Simulation summary

Q: What does rev-vdW-DF2 give for CoCp(CO)2 adsorbed on bare Co(0001) (undissociated, 1.19 molecules/nm²)?
A: The shortest bond from adsorbate Co to surface Co is 2.47 Å.